DFT results

When tungsten-site tantalum in WAl5 [C2/c] (1 in 6) is calculated with SG4, the DOS near E_F (about ±0.4 eV) is 0.240 states/eV per atom. When Ti4C2SnPb [P2/m] is calculated with HSE12s, the DOS near E_F (about ±0.4 eV) is 0.482 states/eV per atom, the VRH shear modulus G is 67.84 GPa, the E_Hill is 175.4 GPa, the maximum zone-centre phonon frequency ω_max of the modelled cell is 640.1 1/cm, the enthalpy of mixing ΔH_mix from the R-3m end members Ti2CSn and Ti2CPb is 3.908 meV atom⁻¹ and the Poisson's ratio (Voigt–Reuss–Hill average) is 0.293. When Cl substituting for S (site 4 of 7) in NbW3S7Se [Cm] (1 in 14) is calculated with rev-vdW-DF2, the DOS near E_F (about ±0.4 eV) is 0.183 states/eV per atom. When silver-site gold in Ba4Rh2Ag [I-42d] (1 in 4) is calculated with PBEsol, the DOS near E_F (about ±0.4 eV) is 0.485 states/eV per atom. We ran MS0 on SbAs3Te3 [Cm] and found that its DOS near E_F (about ±0.4 eV) is 0.169 states/eV per atom. We ran HSE06 on Mg substituting for V in V2GaC [P63/mmc] (1 in 16) and found that its DOS near E_F (about ±0.4 eV) is 0.398 states/eV per atom. We ran r²SCAN on the neutral oxygen vacancy (site 1 of 2) in Zr8NO3 [C2/m] (36-atom cell) and found that its DOS near E_F (about ±0.4 eV) is 0.478 states/eV per atom. We ran r²SCAN on La4AlSbSeS [P-1] and found that its DOS near E_F (about ±0.4 eV) is 0.514 states/eV per atom and its enthalpy of mixing ΔH_mix from the P2/m end members La4AlSbSe2 and La4AlSbS2 is 4.280 meV atom⁻¹. We ran r²SCAN on nitrogen-site carbon in cubic zirconium(III) nitride (1 in 16) and found that its DOS near E_F (about ±0.4 eV) is 0.310 states/eV per atom. When HfTiTa2Ge2 [I4mm] is calculated with PBEsol, the DOS near E_F (about ±0.4 eV) is 0.546 states/eV per atom, the VRH shear modulus G is 59.02 GPa, the E_Hill is 157.9 GPa, the elastic modulus C11 is 203.7 GPa, the elastic modulus C12 is 182.1 GPa and the elastic modulus C13 is 90.82 GPa. When niobium-site tantalum (site 2 of 2) in Zr3Nb2MoN6 [P3m1] (1 in 8) is calculated with HSE06, the DOS near E_F (about ±0.4 eV) is 0.312 states/eV per atom. When Hf3NiO [Cmcm] is calculated with r²SCAN, the DOS near E_F (about ±0.4 eV) is 0.609 states/eV per atom. We ran HSE06 on the neutral chromium vacancy in ScWCr4 [F-43m] (24-atom cell) and found that its DOS near E_F (about ±0.4 eV) is 0.525 states/eV per atom. We ran PBEsol on selenium-site chlorine in a sheet of platinum(IV) selenide (4.17% Cl) and found that its DOS near E_F (about ±0.4 eV) is 0.288 states/eV per atom. We ran PBEsol on the neutral germanium vacancy in Fe6BGe2 [P-62m] (27-atom cell) and found that its DOS near E_F (about ±0.4 eV) is 0.735 states/eV per atom, its spin polarization near the Fermi level is -31.84 %, its total magnetic moment per cell is 37.64 μB and its highest spin magnetic moment among all atomic sites is 2.378 μB. When Sc substituting for Zr in ZrTiSe4 [P2/m] (1 in 4) is calculated with HSE06+D3(BJ), the DOS near E_F (about ±0.4 eV) is 0.149 states/eV per atom.